First-principles data

Task: estimate the HSE06 on r²SCAN geometries result for an O atom (bonded to 3 In and 2 Ga; 3.87 Å from the defect) at interstitial H (charge +1; as a hydroxyl; nearest metals In at 2.5 Å, Ga at 2.6 Å, Ga at 2.7 Å, Zn at 2.7 Å and In at 3.0 Å) in amorphous-phase InGaZnO4 (remark: such values missed their lab check; a learned potential made the glass; the sign means little, as η is near 1).
Answer: ¹⁷O QCC (C_Q) -2.24 MHz